Calculations on Hf<sub>3</sub>Sb<sub>2</sub>W<sub>3</sub> in R32, No. 155 with r²SCAN yield a density of states within about 0.2 eV of the Fermi level of 0.394 states/eV per atom.

With LDA, we obtain for O<sub>2</sub>SnZn in P4mm, No. 99 (remark: doubtful) a hole mass (harmonic mean over directions) of 0.809 m_e.

With HSE06@PBE, we obtain for AlInN<sub>2</sub> in P3m1, No. 156 a computed band gap of 2.06 eV. In experiments on Al0.5In0.5N (alloy, wurtzite, P63mc), the optical gap is 2.56 eV (film, sputtered on sapphire, degenerate n-type 10^20-10^21 cm-3, Burstein-Moss shifted).

Calculations on AlAs<sub>2</sub>Ga<sub>3</sub>N<sub>2</sub> in Cmm2, No. 35 (-2% (001) biaxial strain) with PBEsol yield a volume of 15.9 Å³/atom.

Calculations on N<sub>2</sub>RuZr in P4/mmm, No. 123 with MACE-MPA-0 (machine-learned potential) yield a shear modulus (Hill average) of 70.85 GPa, a Young's modulus (Hill average) of 195.9 GPa, an elastic constant C11 of 363.8 GPa, an elastic constant C12 of 240.3 GPa, an elastic constant C13 of 201.7 GPa and an elastic constant C33 of 493.7 GPa.

Calculations on open-framework elemental silicon (Si24) in Cmcm, No. 63 with EDIP (force field) yield a shear modulus (Hill average) of 25.68 GPa, a Young's modulus (Hill average) of 70.46 GPa, an energy relative to the Ia-3 structure of -48.37 meV/atom, a Poisson's ratio (Hill average) of 0.372, a Vickers hardness (empirical estimate) of 3.878 GPa and a longitudinal speed of sound in a polycrystal of 7.764 km/s. In the lab, Si (cubic, Fd-3m) shows a longitudinal speed of sound of 8.98 km/s (0 K). In the lab, Si (diamond, Fd-3m) shows a Young's modulus of 160 GPa and a Knoop hardness of 1150 kgf/mm², or 11.28 GPa (300 K). In the lab, Si (phase not stated) shows a shear modulus of 66.5 GPa (isotropic average) and a Poisson's ratio of 0.22 (single crystal, listed for {111} silicon).

Calculations on SnSi3 in Pmma (+4.5% uniaxial strain along [010], other dimensions held) with GFN1-xTB (tight binding) yield an energy relative to the unstrained cell of 17.47 meV/atom and a uniaxial stress, positive in tension of 4.727 GPa.

With PBE0, we obtain for Ge<sub>3</sub>HfO<sub>8</sub> in P-42m, No. 111 (in the HfSn<sub>3</sub>O<sub>8</sub> lattice) a computed smallest direct gap of 2.087 eV.

Calculations on Ba<sub>2</sub>LaO<sub>6</sub>Ta in R-3, No. 148 (+4.5% (0001) biaxial strain) with PBE yield a lowest optical phonon at the zone centre (negative if imaginary) of 63.45 cm⁻¹.

Calculations on Pb2STe in Pmm2 (+3% biaxial strain in the (100) plane) with PBEsol yield an energy relative to the unstrained cell of 12.20 meV/atom and a mean in-plane stress, positive in tension of 2.034 GPa.

Calculations on WIrO6 in P4/mmm (-1.2% uniaxial strain along [001]) with r²SCAN yield a volume of 13.4 Å³/atom.

Calculations on HILi<sub>2</sub>O in Pnma, No. 62 (strained +1.8% in shear between [100] and [010]) with RPBE yield a computed smallest direct gap of 4.581 eV.

With rev-vdW-DF2, we obtain for C<sub>2</sub>GePb in P-6m2, No. 187 a density of 6.922 g/cm³, a mean distance to the nearest neighbour of 2.042 Å, a lattice constant a of 3.537 Å and a mean distance from the Pb site to its 3 nearest neighbours of 2.042 Å.

With PBEsol, we obtain for Pb<sub>2</sub>SeTe in Pmc2<sub>1</sub>, No. 26 a lattice constant a of 4.341 Å, a lattice constant b of 7.539 Å, a lattice constant c of 7.837 Å, a density of 8.040 g/cm³ and a mean distance to the nearest neighbour of 3.001 Å.

Calculations on N<sub>4</sub>PbSi<sub>2</sub> in P2<sub>1</sub>/m, No. 11 with PET-OMat-S (machine-learned potential) yield a shear modulus (Hill average) of 59.42 GPa, a Young's modulus (Hill average) of 158.3 GPa, a Poisson's ratio (Hill average) of 0.332, a longitudinal speed of sound in a polycrystal of 6.427 km/s, a transverse speed of sound in a polycrystal of 3.224 km/s and an elastic Debye temperature of 454.9 K.

Calculations on InN<sub>4</sub>Sc<sub>2</sub>Y in R3m, No. 160 with PBE yield an elastic constant C13 of 85.96 GPa, an elastic constant C33 of 348.2 GPa, an elastic constant C44 of 90.69 GPa, a Poisson's ratio (Hill average) of 0.246, a longitudinal speed of sound in a polycrystal of 7.477 km/s and a transverse speed of sound in a polycrystal of 4.337 km/s.